* triclinic C12H12N10O10S2Zn in P-1, No. 2: r²SCAN+rVV10 electron mass (at 6° from b) 2.2 m_e, electron mass (at 16° from [1−11]) 12 m_e, electron mass (at 23° from the normal to the bc plane) 24 m_e
* hexagonal La3FeAlS7 in P63, No. 173: r2SCAN electron mass (along c) 2.5 m_e